Simulation summary

[PBE+D3(BJ)] TiS2 (P-3m1), +3% biaxial strain in the (0001) plane: E(ε) − E(0) = 15.49 meV per atom, average of the two in-plane principal stresses (tension taken as positive) = 4.687 GPa
[GGA-PBE] tetragonal LiAgSe (P4/nmm, no. 129), (001) biaxial strain, ε = -2%: E(ε) − E(0) = 3.823 meV per atom, average of the two in-plane principal stresses (tension taken as positive) = -1.712 GPa
[PET-OMat-S (machine-learned potential)] rock-salt LaN (Fm-3m), +3% shear strain between [110] and [001]: E(ε) − E(0) = 3.548 meV per atom, shear stress τ = 2.013 GPa
[PET-MAD-S 1.6 (machine-learned potential)] monoclinic WMo₂N₃ (C2/m, no. 12), under +1.8% shear between [100] and [010]: E(ε) − E(0) = 2.159 meV per atom, shear stress τ = 3.906 GPa
[PET-OMat-S (machine-learned potential)] orthorhombic ZnInAlO₄ (Imma, no. 74), -4.5% [010] uniaxial strain: E(ε) − E(0) = 14.67 meV per atom, uniaxial normal stress (compression negative) = -9.187 GPa
[PET-OMat-S (machine-learned potential)] rock-salt magnesium oxide, (111) biaxial strain, ε = -1.6%: E(ε) − E(0) = 6.041 meV per atom, average of the two in-plane principal stresses (tension taken as positive) = -6.396 GPa
[GGA-PBE] rhombohedral potassium yttrium tetrafluoride (R3̄m, no. 166), under +3% shear between [0001] and [11̄00]: E(ε) − E(0) = 1.168 meV per atom, shear stress τ = 0.741 GPa
[MACE-MPA-0 (machine-learned potential)] monoclinic lithium niobate (C2/m, no. 12), -0.8% [100] uniaxial strain: E(ε) − E(0) = 0.382 meV per atom, uniaxial normal stress (compression negative) = -1.158 GPa
[MACE-MPA-0 (machine-learned potential)] trigonal ordered Mg₀.₅Zn₀.₅O (P3m1, no. 156), +2% equibiaxial strain in (0001), other strain components zero: E(ε) − E(0) = 8.776 meV per atom, average of the two in-plane principal stresses (tension taken as positive) = 5.383 GPa
[GGA-PBEsol] rhombohedral ordered Cd₀.₅Zn₀.₅SnO₃ (R3, no. 146), (0001) biaxial strain, ε = -0.5%: E(ε) − E(0) = 0.716 meV per atom, average of the two in-plane principal stresses (tension taken as positive) = -1.663 GPa
[PET-OMat-S (machine-learned potential)] cubic ordered BeSe₀.₇₅S₀.₂₅ (P4̄3m, no. 215), -3% equibiaxial strain in (111), other strain components zero: E(ε) − E(0) = 20.30 meV per atom, average of the two in-plane principal stresses (tension taken as positive) = -6.966 GPa
[PET-OMat-S (machine-learned potential)] CaCu5-type lanthanum pentanickel, (112̄0) biaxial strain, ε = +1.5%: E(ε) − E(0) = 4.142 meV per atom, average of the two in-plane principal stresses (tension taken as positive) = 3.058 GPa
[GGA-PBEsol] monoclinic ordered PbCdS₁.₇₅Se₀.₂₅ (Cm, no. 8), +1.2% [001] uniaxial strain: E(ε) − E(0) = 0.123 meV per atom, uniaxial normal stress (compression negative) = 0.213 GPa
[GGA-PBE] monoclinic zinc metastannate (C2/m, no. 12), +4.5% [001] uniaxial strain: E(ε) − E(0) = 8.385 meV per atom, uniaxial normal stress (compression negative) = 4.929 GPa
[PET-OMat-S (machine-learned potential)] FeAl2F9 (P-3m1), +2% biaxial strain in the (0001) plane, other dimensions held: E(ε) − E(0) = 7.750 meV per atom, average of the two in-plane principal stresses (tension taken as positive) = 4.583 GPa
[PBE+D3(BJ)] trigonal Zn₂NCl (P3m1, no. 156), (0001) biaxial strain, ε = +1%: E(ε) − E(0) = 1.859 meV per atom, average of the two in-plane principal stresses (tension taken as positive) = 1.844 GPa
[GFN1-xTB (tight binding)] monoclinic Co₂PtNiSi₄ (Pm, no. 6), +2.4% [010] uniaxial strain (remark: doubtful: it relaxed to a cell whose proportions differ from the given one's by over 8%): E(ε) − E(0) = 2.080 meV per atom, uniaxial normal stress (compression negative) = 1.762 GPa
[Stillinger-Weber (force field)] rhombohedral ordered Cd₀.₅Hg₀.₅S (R3m, no. 160), (0001) biaxial strain, ε = -1.2%: E(ε) − E(0) = 2.849 meV per atom, average of the two in-plane principal stresses (tension taken as positive) = -1.554 GPa
[SevenNet-l3i5+D3(BJ) (machine-learned potential)] rhombohedral BaSr₂P₂O₈ (R3̄m, no. 166), (0001) biaxial strain, ε = +4.5%: E(ε) − E(0) = 24.44 meV per atom, average of the two in-plane principal stresses (tension taken as positive) = 5.989 GPa
[MACE-MPA-0 (machine-learned potential)] tetragonal ordered Ge₀.₅Si₀.₅O₂ (I4₁md, no. 109), -0.5% [110] uniaxial strain: E(ε) − E(0) = 0.162 meV per atom, uniaxial normal stress (compression negative) = -1.165 GPa
[GFN1-xTB (tight binding)] orthorhombic RuCo₂NiSi₈ (Cmmm, no. 65), (001) biaxial strain, ε = +2% (remark: doubtful: it relaxed to a cell whose proportions differ from the given one's by over 8%): E(ε) − E(0) = 5.567 meV per atom, average of the two in-plane principal stresses (tension taken as positive) = 3.003 GPa
[SevenNet-l3i5+D3(BJ) (machine-learned potential)] In7NP3As3 (Imm2), +1.5% biaxial strain in the (001) plane, other dimensions held: E(ε) − E(0) = 5.166 meV per atom, average of the two in-plane principal stresses (tension taken as positive) = 2.146 GPa
[PET-OMat-S (machine-learned potential)] trigonal ordered Si₀.₅Ge₀.₅ (P3̄m1, no. 164), [0001] axis strained by -4.5%, remaining dimensions unchanged: E(ε) − E(0) = 23.96 meV per atom, uniaxial normal stress (compression negative) = -7.955 GPa
[GGA-PBEsol] tetragonal Ba₂SnTiO₆ (P4/mmm, no. 123), [100] axis strained by +1%, remaining dimensions unchanged: E(ε) − E(0) = 1.022 meV per atom, uniaxial normal stress (compression negative) = 2.779 GPa